DFT results

Q: What does DFT-PBEsol give for β-Ge3N4 in P63/m (+1.5% biaxial strain in the (0001) plane, other dimensions held)?
A: The avg. in-plane stress (+ = tension) is 6.505 GPa.

Task: estimate the revPBE+D3(BJ) result for 4H-ZnS in P63mc (-3% biaxial strain in the (0001) plane) (remark: doubtful).
Answer: avg. in-plane stress (+ = tension) -4.969 GPa

Task: estimate the DFT-PBEsol result for HfTi3O8 in C222 (+3% biaxial strain in the (010) plane).
Answer: avg. in-plane stress (+ = tension) 8.557 GPa

Q: What does DFT (r2SCAN) give for monoclinic HfO2 in P21/c (-1.2% biaxial strain in the (001) plane)?
A: The avg. in-plane stress (+ = tension) is -5.499 GPa.

Q: What does rev-vdW-DF2 give for ordered MoS0.25Te1.75 in P3m1 (-2.4% biaxial strain in the (0001) plane)?
A: The avg. in-plane stress (+ = tension) is -4.168 GPa.

Q: What does DFT-PBE give for HfZrTiSiO8 in I-4m2 (+1.6% biaxial strain in the (001) plane, other dimensions held)?
A: The avg. in-plane stress (+ = tension) is 6.277 GPa.

Task: estimate the DFT-PBE result for ordered CdS0.75Se0.25 in Cm (-4.5% biaxial strain in the (001) plane).
Answer: avg. in-plane stress (+ = tension) -3.219 GPa

Task: estimate the DFT-PBE result for copper diphosphide in P2_1/c (+1% biaxial strain in the (010) plane) (remark: doubtful).
Answer: avg. in-plane stress (+ = tension) 1.405 GPa

Task: estimate the DFT-PBEsol result for Si2GeO6 in C222 (-2.4% biaxial strain in the (001) plane, other dimensions held).
Answer: avg. in-plane stress (+ = tension) -6.115 GPa

Q: What does DFT (r2SCAN) give for bixbyite yttria (+2.4% biaxial strain in the (001) plane, other dimensions held)?
A: The avg. in-plane stress (+ = tension) is 7.282 GPa.

Q: What does DFT-PBEsol give for WTiO4 in P-42_1m (+4.5% biaxial strain in the (001) plane)?
A: The avg. in-plane stress (+ = tension) is 16.76 GPa.

Q: What does DFT-PBE give for ordered TiTa0.5Nb0.5Ru2 in P4/mmm (+1.6% biaxial strain in the (001) plane)?
A: The avg. in-plane stress (+ = tension) is 4.403 GPa.

Task: estimate the DFT-PBEsol result for Hf2NiCu in Amm2 (+0.5% biaxial strain in the (001) plane) (remark: doubtful).
Answer: avg. in-plane stress (+ = tension) 1.044 GPa

Q: What does DFT-PBE give for KZnP in P6_3/mmc (-1% biaxial strain in the (0001) plane)?
A: The avg. in-plane stress (+ = tension) is -1.505 GPa.

Q: What does DFT-PBEsol give for ordered Si0.5Ge0.5 in Cc (-2% biaxial strain in the (010) plane)?
A: The avg. in-plane stress (+ = tension) is -3.786 GPa.

Q: What does DFT-PBE give for Mg14AlSb in P-6m2 (-3.6% biaxial strain in the (10-10) plane, other dimensions held)?
A: The avg. in-plane stress (+ = tension) is -4.062 GPa.

Task: estimate the DFT-PBEsol result for Sn2GeTe3 in P-3m1 (+1% biaxial strain in the (0001) plane).
Answer: avg. in-plane stress (+ = tension) 0.479 GPa

Task: estimate the DFT-PBE result for ScCu2GaO4 in P-3m1 (+3% biaxial strain in the (0001) plane, other dimensions held).
Answer: avg. in-plane stress (+ = tension) 7.181 GPa

Task: estimate the DFT (r2SCAN) result for GeSi5N8 in Pm (+2% biaxial strain in the (001) plane).
Answer: avg. in-plane stress (+ = tension) 9.171 GPa

Task: estimate the DFT (r2SCAN) result for germania in Pccn (+4.5% biaxial strain in the (001) plane).
Answer: avg. in-plane stress (+ = tension) 6.912 GPa

Task: estimate the DFT-PBE result for Ba2ZrSnO6 in P4/mmm (+2.4% biaxial strain in the (001) plane, other dimensions held).
Answer: avg. in-plane stress (+ = tension) 7.171 GPa

Task: estimate the DFT-PBE result for MgCd2ZnTe4 in Cm (+2% biaxial strain in the (001) plane, other dimensions held).
Answer: avg. in-plane stress (+ = tension) 1.498 GPa

Q: What does DFT (LDA) give for ScIn2AlO6 in Cm (-2% biaxial strain in the (010) plane)?
A: The avg. in-plane stress (+ = tension) is -7.030 GPa.

Task: estimate the LAK result for cadmium(II) oxide in F-43m (+1.5% biaxial strain in the (001) plane, other dimensions held).
Answer: avg. in-plane stress (+ = tension) 3.176 GPa